Crystal, Symmetry, Case, Method, Remark, Result
ZrSn3TeS7, Pm, -, DFT (LDA), -, DOS within ~0.4 eV of EF 0.146 states/eV per atom
Ru2Ni3PtAl6, P4/mmm, "Ge-for-Al substitution (site 1 of 3), Ge doping level: 16.7%", DFT-HSE06, -, DOS within ~0.4 eV of EF 0.271 states/eV per atom
Ti3CoZn2, P4/mmm, -, MS-PBEl, "doubtful: the cells may be in different spin or electronic states, so their differences needn't come from the stated change", DOS within ~0.4 eV of EF 0.909 states/eV per atom
TaS2 (tantalum disulfide), R-3m, "Ru-for-Ta substitution, substituted fraction x = 1/8", r2SCAN+rVV10, -, DOS within ~0.4 eV of EF 0.349 states/eV per atom
Ir3Pt, I4/mmm, -, rev-vdW-DF2, -, DOS within ~0.4 eV of EF 1.111 states/eV per atom
Mg2Pt5Au, Pbam, "neutral Au-on-Pt antisite (site 2 of 3), periodic cell with 32 atoms", r2SCAN+D3(BJ)-ATM+SOC, -, DOS within ~0.4 eV of EF 0.691 states/eV per atom
Mg4Au3Ga, P4/mmm, "Si-for-Ga substitution, substituted fraction x = 1/4", DFT-r2SCAN, -, DOS within ~0.4 eV of EF 0.293 states/eV per atom
Hf4ZnGeC2, P-6m2, "Ti-for-Hf substitution (site 2 of 2), substituted fraction x = 1/16", HSE12s, -, DOS within ~0.4 eV of EF 0.317 states/eV per atom
VWBC, Pm, -, SCAN, -, DOS within ~0.4 eV of EF 0.460 states/eV per atom
Ti6MoFe, I4/mmm, "Ta-for-Mo substitution, substituted fraction x = 1/4", r2SCAN+SOC, -, DOS within ~0.4 eV of EF 1.359 states/eV per atom
Sc3AsTe, P21/m, "Bi substituting for Sc (12-fold site), 1 in 18", optB88-vdW, -, DOS within ~0.4 eV of EF 0.789 states/eV per atom
Au4CuInSn6, P1, "neutral Sn vacancy (next to 3 Au and 1 Cu), periodic cell with 24 atoms", DFT-r2SCAN, -, DOS within ~0.4 eV of EF 0.394 states/eV per atom
La6Ge3I5, P-1, "neutral I vacancy (site 1 of 3), periodic cell with 28 atoms", DFT-HSE06, -, DOS within ~0.4 eV of EF 0.296 states/eV per atom
orthorhombic ruthenium diboride, -, "Be-for-Ru substitution, substituted fraction x = 1/8", DFT-r2SCAN, -, DOS within ~0.4 eV of EF 0.230 states/eV per atom
Ru3Co3Ge2Si4, Amm2, "neutral Co-on-Si antisite (next to 4 Co, 2 Ge, 4 Ru and 4 Si), periodic cell with 36 atoms", DFT-PBEsol, -, DOS within ~0.4 eV of EF 0.579 states/eV per atom; spin polarization near the Fermi level 4.55 %; total spin magnetic moment of the cell 0.511 Bohr magnetons; largest atomic spin magnetic moment 0.413 Bohr magnetons
Mg7Sc7P2Se12, P1, middle pair, DFT-HSE06, -, DOS within ~0.4 eV of EF 0.409 states/eV per atom
Y3PdAuAgIn3, P3, "neutral Y vacancy, periodic cell with 27 atoms", r2SCAN+D3(BJ), doubtful, DOS within ~0.4 eV of EF 0.481 states/eV per atom
Ta2WSe4Te2, P3m1, "neutral Te vacancy (site 2 of 2), 36-atom cell", r2SCAN+rVV10, "doubtful: the cells may differ in a second way, such as a distortion that only some of them made, so their differences needn't come from the stated change", DOS within ~0.4 eV of EF 0.471 states/eV per atom
RuCoNi2, P-6m2, "Cu-for-Ru substitution, Cu doping level: 25%", DFT-HSE06, doubtful: the cell isn't fully relaxed, DOS within ~0.4 eV of EF 0.327 states/eV per atom; spin polarization near the Fermi level -2.32 %; total spin magnetic moment of the cell 16.58 Bohr magnetons; largest atomic spin magnetic moment 2.279 Bohr magnetons
RuCu3Zn4, P4/mmm, "neutral Ru-on-Cu antisite (site 3 of 3), periodic cell with 32 atoms", AM05, -, DOS within ~0.4 eV of EF 0.392 states/eV per atom
MgAu2Bi, P4/mmm, "neutral Au-on-Mg antisite, periodic cell with 32 atoms", MS0, -, DOS within ~0.4 eV of EF 0.343 states/eV per atom
NbW4S10, Cm, -, HSE12s, -, DOS within ~0.4 eV of EF 0.184 states/eV per atom
Ca2RhAl3, R-3m, "neutral Rh vacancy, periodic cell with 24 atoms", DFT-PBEsol, -, DOS within ~0.4 eV of EF 0.535 states/eV per atom
Ta2W3C5, Amm2, "neutral C vacancy (site 3 of 3), periodic cell with 30 atoms", BLYP, -, DOS within ~0.4 eV of EF 0.435 states/eV per atom
ZrRh3Ge2, P63/mmc, "Si-for-Ge substitution, substituted fraction x = 1/12", vdW-DF3-opt2, -, DOS within ~0.4 eV of EF 0.365 states/eV per atom
Sc3Ni4Ge4, Immm, "Si-for-Ge substitution (9-fold site), substituted fraction x = 1/12", DFT-r2SCAN, -, DOS within ~0.4 eV of EF 0.513 states/eV per atom
CoNi5S8, I-4m2, "neutral S interstitial, 28-atom cell", r2SCAN+rVV10, -, DOS within ~0.4 eV of EF 0.534 states/eV per atom
TaB2 (tantalum diboride), P-3m1, "Zn-for-Ta substitution, substituted fraction x = 1/18", DFT-HSE06, -, DOS within ~0.4 eV of EF 0.263 states/eV per atom
CoRh2Se2S2, Imma, -, DFT-PBEsol, -, DOS within ~0.4 eV of EF 0.585 states/eV per atom; arithmetic mean of the Voigt and Reuss shear moduli 43.56 GPa; modulus of elasticity (Hill average) 118.7 GPa; maximum zone-centre vibrational frequency of the computational cell 381.8 cm^-1; Poisson's ratio νH in the Hill approximation 0.362; polycrystalline P-wave velocity 5.384 km s⁻¹
Ca2Rh4InSb3, C222, -, DFT-PBEsol, -, DOS within ~0.4 eV of EF 0.575 states/eV per atom
Y2NiZn7, P-4m2, "neutral Ni-on-Zn antisite (site 1 of 5), periodic cell with 30 atoms", HISS, -, DOS within ~0.4 eV of EF 0.446 states/eV per atom
Sc12FeAl3, P4/mmm, "neutral Fe-on-Sc antisite (site 2 of 5), periodic cell with 32 atoms", DFT-PBEsol, -, DOS within ~0.4 eV of EF 1.298 states/eV per atom; spin polarization near the Fermi level -7.58 %; largest atomic spin magnetic moment 2.410 Bohr magnetons